Computed values

When cyclo[CH₂CH₂CH₂CH₂CH₂]* → cyclo[CH₂CH₂CH₂CH₂CH]* + H* on the Al-terminated D0_23-ZrAl₃(110) surface is calculated with RPBE//rev-vdW-DF2 (remark: not checked against measurements), the reaction energy (each species adsorbed separately) is 0.44 eV.

We ran optB88-vdW//rev-vdW-DF2 on Al(acac)(CH₃)(a) → Al(acac)(a) + CH₃(a) at Rh(100) (acac: acetylacetonate) (remark: this method puts whole depositions too far uphill) and found that its reaction energy (each species adsorbed separately) is 0.40 eV.